Calculated properties

At the PBE+D3(BJ) level, a 2D sheet of TiPI (space group P3m1) (2 ML) (remark: doubtful: the gap is so narrow that the bands may be crossed or inverted) shows a computed lowest direct band-gap energy E_dir of 0.120 eV.